Computed values

Task: estimate the DFT (r2SCAN) result for Zr4Zn3Al [P4/mmm, tetragonal].
Answer: closest Zr–Zn contact distance 2.88 Å and closest Zr–Al contact distance 2.97 Å

Task: estimate the r2SCAN+rVV10 result for Li3GdAt6 [C2, monoclinic].
Answer: m*_DOS (electrons) 30 m_e, effective density of states in the conduction band at 300 K 4.1e+21 cm^-3, gap to the next-higher conduction band in the same spin channel 0.03 eV, ΔE from CBM to opposite-spin CBM 0.67 eV, effective mass (holes) 1.1 m_e and hole density-of-states effective mass 1.6 m_e

Q: What does hybrid DFT (HSE06) give for Li3Y3NpTe8 [R-3m, rhombohedral]?
A: The theoretical smallest direct gap is 1.54 eV.

Task: estimate the DFT (r2SCAN) result for Ba3CoN3 [P63/m, hexagonal].
Answer: largest spin magnetic moment in an atom-centered sphere 1.99 Bohr magnetons

Q: What does r2SCAN+U give for cobalt ultraphosphate [P-1, triclinic]?
A: The energy above hull (E_hull) is 0.0 meV per atom and the density is 2.99 g/cm^3.

Task: estimate the DFT (r2SCAN) result for Nb4Mo [I4/m, tetragonal].
Answer: C16 -21.0 GPa

Q: What does DFT (r2SCAN) give for PrNpO4 [R-3m, rhombohedral]?
A: The m*_DOS (electrons) is 4.3 m_e, the effective density of states in the conduction band at 300 K is 2.3e+20 cm^-3, the gap to the next-higher conduction band in the same spin channel is 0.14 eV, the ΔE from CBM to opposite-spin CBM is 0.68 eV, the effective mass (holes) is 2.0 m_e and the hole density-of-states effective mass is 1.3 m_e.

Q: What does r2SCAN+rVV10 give for Cs6US6 [R-3, rhombohedral]?
A: The m*_DOS (electrons) is 27 m_e, the effective density of states in the conduction band at 300 K is 3.5e+21 cm^-3, the gap to the next-higher conduction band is 0.33 eV, the effective mass (holes) is 2.7 m_e, the hole density-of-states effective mass is 7.2 m_e and the effective DOS N_v (T = 300 K) is 4.8e+20 cm^-3.

Q: What does r2SCAN+rVV10 give for La3As2S [Immm, orthorhombic]?
A: The ε″ (interband, 3 eV) is 5.6 and the ε″ (interband, 5 eV) is 7.8.

Task: estimate the DFT (r2SCAN) result for MgRh2Bi [I4/mmm, tetragonal].
Answer: ρλ along the worst axis 39.3 ×10⁻¹⁶ Ω m²

Q: What does DFT (r2SCAN) give for CaGa2Al4 [Cmmm]?
A: The ε″ (interband, 0.5 eV) is 66, the ε″ (interband, 0.75 eV) is 36, the ε″ (interband, 1 eV) is 30, the ε″ (interband, 1.25 eV) is 34, the ε″ (interband, 1.5 eV) is 40 and the ε″ (interband, 2 eV) is 32.

Task: estimate the DFT (r2SCAN) result for potassium dicyanamide [P21/c, monoclinic].
Answer: mean Bader atomic volume of potassium 20.6 Å^3, mean Bader atomic volume of carbon 6.2 Å^3 and mean Bader atomic volume of nitrogen 18.2 Å^3